DFT results

When NiTi (phase not stated) at ambient pressure is measured, the band gap is 0 eV (metallic, no gap). At the LDA level, orthorhombic NiTi (Pmma, orthorhombic) (at 9 GPa) shows a calculated energy band gap of 0.00 eV.
According to PW91, a 2D slab of Bi$_{3}$S$_{6}$Sb (remark: doubtful) has an E$_{vac}$ − E$_{VBM}$ of 6.12 eV.